According to r2SCAN+U, tetragonal IrCrO4 (space group No. 109) has a size of the spin moment per chromium atom with spin-orbit interaction included of 2.19 Bohr magnetons.

According to DFT-r2SCAN, Hf2Mn3Ir (space group R-3m) has a size of the spin moment per manganese atom with spin-orbit interaction included of 3.09 Bohr magnetons.

According to DFT-r2SCAN, monoclinic Au6MnTi (space group No. 12) has a size of the spin moment per manganese atom with spin-orbit interaction included of 4.34 Bohr magnetons and a total spin magnetic moment with spin-orbit coupling of 4.52 μB per formula unit.

According to r2SCAN+U, tetragonal ULaBa2O6 (space group No. 87) has a size of the spin moment per uranium atom with spin-orbit interaction included of 0.84 Bohr magnetons.

According to r2SCAN+U+rVV10, monoclinic Cu2BaTlCl6 (space group No. 15) has a size of the spin moment per copper atom with spin-orbit interaction included of 0.30 Bohr magnetons.

According to DFT-r2SCAN, tetragonal WVNb2 (space group No. 123) has a size of the spin moment per vanadium atom with spin-orbit interaction included of 1.41 Bohr magnetons.

According to r2SCAN+rVV10, monoclinic NpUK2S4 (space group No. 10) has a size of the spin moment per uranium atom with spin-orbit interaction included of 2.37 Bohr magnetons and a size of the spin moment per neptunium atom with spin-orbit interaction included of 3.54 Bohr magnetons.

At the DFT-r2SCAN level, tetragonal Pt9Mn2Zr (space group No. 123) shows a size of the spin moment per manganese atom with spin-orbit interaction included of 4.09 Bohr magnetons and a total spin magnetic moment with spin-orbit coupling of 9.34 μB per formula unit.

At the r2SCAN+rVV10 level, orthorhombic HfMnSr2Se5 (space group No. 36) shows a size of the spin moment per manganese atom with spin-orbit interaction included of 4.12 Bohr magnetons.

According to r2SCAN+U, cubic double perovskite WMnSr2O6 (space group No. 225) has a size of the spin moment per manganese atom with spin-orbit interaction included of 4.15 Bohr magnetons.

According to r2SCAN+rVV10, monoclinic NpK2S3 (space group No. 12) has a size of the spin moment per neptunium atom with spin-orbit interaction included of 2.79 Bohr magnetons.

According to r2SCAN+U, monoclinic PaNiSr2O6 (space group No. 12) has a size of the spin moment per nickel atom with spin-orbit interaction included of 1.04 Bohr magnetons and a total spin magnetic moment with spin-orbit coupling of 1.01 μB per formula unit.